DFT results

a-Si3N4 with an areal density of 4.3 per nm² for NH2 and 4.3 per nm² for NH, MoCl5 adsorbed on a full inhibitor layer of HCOOH (bound by HCOOH + NH2* → CHO2* + NH3; 4.3 per nm²), less one molecule per cell,, supercell area of 1.16 nm²
functional: HSE06-D3(BJ)//r²SCAN+rVV10
remark: not checked against measurements; one patch of a glass that a learned potential made; the slab has a lower form
molecular adsorption energy (negative if bound): -1.35 eV

clean Ru(0001), tricarbonyl(trimethylenemethane)ruthenium adsorbed on a full inhibitor layer of butanal (bound by butanal → C4H7O* + ½ H2; 3.8 per nm²), supercell area of 1.57 nm²
functional: r²SCAN+rVV10
remark: not checked against measurements
molecular adsorption energy (negative if bound): -0.61 eV

clean W(110), (cyclopentadienyl)tris(dimethylamido)hafnium adsorbed on a full inhibitor layer of 2,2,6,6-tetramethyl-3,5-heptanedione (enol) (bound by Hthd → C11H19O2* + ½ H2; 1.3 per nm²), supercell area of 1.48 nm²
functional: optB88-vdW//r²SCAN+rVV10
remark: not checked against measurements
molecular adsorption energy (negative if bound): -0.93 eV

amorphous Al2O3 with 7.2 OH per nm², MoCl5 adsorbed on a full inhibitor layer of CF3COOH (bound by CF3COOH + OH* → C2O2F3* + H2O; 3.6 per nm²), 1.11 nm² cell
functional: optB88-vdW//r²SCAN+rVV10
remark: not checked against measurements; includes a rearrangement of the surface; one patch of a glass that a learned potential made; the slab has a lower form
molecular adsorption energy (negative if bound): -0.96 eV

amorphous TiO2 with 4.1 OH/nm², bis(ethylcyclopentadienyl)ruthenium adsorbed on a full inhibitor layer of aniline (bound by aniline + OH* → C6H6N* + H2O; 2.7 per nm²), supercell area of 1.46 nm²
functional: r²SCAN+rVV10
remark: not checked against measurements; one patch of a glass that a learned potential made
molecular adsorption energy (negative if bound): -1.10 eV

amorphous SiO2 with 4.1 OH/nm², bis(cyclopentadienyl)dimethylhafnium adsorbed on a full inhibitor layer of bis(dimethylamino)dimethylsilane (bound by SiMe2(NMe2)2 + H* → SiC4H12N* + C2H7N; 2.1 per nm²), less one molecule per cell,, supercell area of 1.45 nm²
functional: rev-vdW-DF2//r²SCAN+rVV10
remark: not checked against measurements; one patch of a glass that a learned potential made; the reference layer relaxed to a lower form; the slab has a lower form
molecular adsorption energy (negative if bound): -0.73 eV

clean Mo(110), Mo(C6H6)2 adsorbed on a full inhibitor layer of acetylacetone (enol) (bound by Hacac → C5H7O2* + ½ H2; 3.3 per nm²), less one molecule per cell,, supercell area of 1.54 nm²
functional: optB88-vdW//r²SCAN+rVV10
remark: not checked against measurements; a structure isn't fully relaxed
molecular adsorption energy (negative if bound): -0.93 eV

bare TiN(100), MoOF4 adsorbed, 1.16 nm² cell
functional: rev-vdW-DF2//r²SCAN+rVV10
remark: not checked against measurements
molecular adsorption energy (negative if bound): -4.16 eV

bare Ir(111), tricarbonyl(trimethylenemethane)ruthenium adsorbed, 1.02 nm² cell
functional: RPBE//r²SCAN+rVV10
remark: not checked against measurements; the adsorbed molecule has a nearly broken bond
molecular adsorption energy (negative if bound): -0.80 eV

clean Cu(111), tetrakis(dimethylamido)hafnium adsorbed on a full inhibitor layer of butyl(dimethylamino)dimethylsilane (bound by SiMe2(nBu)(NMe2) → SiC8H20N* + ½ H2; 1.3 per nm²), supercell area of 1.48 nm²
functional: r²SCAN+rVV10
remark: not checked against measurements
molecular adsorption energy (negative if bound): -0.89 eV

amorphous HfO2 with 6.7 OH/nm², HfI4 adsorbed on a full inhibitor layer of acetylacetone (enol) (bound by Hacac + OH* → C5H7O2* + H2O; 3.3 per nm²), supercell area of 1.19 nm²
functional: rev-vdW-DF2//r²SCAN+rVV10
remark: not checked against measurements; one patch of a glass that a learned potential made; the adsorbed precursor has a lower state, perhaps behind a barrier
molecular adsorption energy (negative if bound): -0.49 eV

clean Co(0001), MoO2Cl2 adsorbed on a full inhibitor layer of ethanol (bound by EtOH → C2H5O* + ½ H2; 5.4 per nm²), supercell area of 1.47 nm²
functional: rev-vdW-DF2//r²SCAN+rVV10
remark: not checked against measurements; it binds more strongly between the inhibitors; the adsorbed precursor is ionized, so this holds only at about one per cell
molecular adsorption energy (negative if bound): -0.69 eV